Within MACE-MPA-0 (machine-learned potential), monoclinic NbVNi₆ (C2/m) is found to have a lowest optical phonon at the zone centre (negative if imaginary) of 134.0 cm⁻¹.